Calculated properties

When a S interstitial (S_{i}) in ZrSi2 in Cmcm (S kicks out one Si and occupies its site, H2S and H2 partial pressures of 1 bar each, neglecting compound formation) is calculated with DFT-r2SCAN (remark: not checked against measurements), the log10 of the sulfur solubility (atoms per host atom) at 100 °C is -47.5, the log10 of the sulfur solubility (atoms per host atom) at 400 °C is -27.3 and the log10 of the sulfur solubility (atoms per host atom) at 800 °C is -17.7.
When a S interstitial (S_{i}) in TiSi2 in Cmcm (p(H2S) = p(H2) = 1 bar, assuming no compound formation) is calculated with DFT-r2SCAN (remark: not checked against measurements), the log10 of the sulfur solubility (atoms per host atom) at 100 °C is -71.5, the log10 of the sulfur solubility (atoms per host atom) at 400 °C is -40.8 and the log10 of the sulfur solubility (atoms per host atom) at 800 °C is -26.5.
We ran RPBE on rescaled r2SCAN geometries on a S interstitial (S_{i}) in RhAl in Pm-3m (at 1 bar S2, assuming no compound formation) (remark: not checked against measurements; the small cell strains the interstitial, raising its energy) and found that its log10 of the sulfur solubility (atoms per host atom) at 100 °C is -68.4, its log10 of the sulfur solubility (atoms per host atom) at 400 °C is -39.9 and its log10 of the sulfur solubility (atoms per host atom) at 800 °C is -26.6.
We ran PBEsol on rescaled RPBE geometries on a S interstitial (S_{i}) in Co in Fm-3m (ferromagnetic, H2S and H2 partial pressures of 1 bar each, assuming no compound formation) (remark: not checked against measurements) and found that its log10 of the sulfur solubility (atoms per host atom) at 100 °C is -24.9, its log10 of the sulfur solubility (atoms per host atom) at 400 °C is -15.1 and its log10 of the sulfur solubility (atoms per host atom) at 800 °C is -10.5.
We ran r2SCAN+rVV10 on rescaled r2SCAN geometries on a S interstitial (S_{i}) in Ta in P4_2/mnm (at 1 bar S2, assuming no compound formation) (remark: not checked against measurements; beyond the dilute limit, so only a formal value) and found that its log10 of the sulfur solubility (atoms per host atom) at 100 °C is 12.8, its log10 of the sulfur solubility (atoms per host atom) at 400 °C is 4.6 and its log10 of the sulfur solubility (atoms per host atom) at 800 °C is 0.8.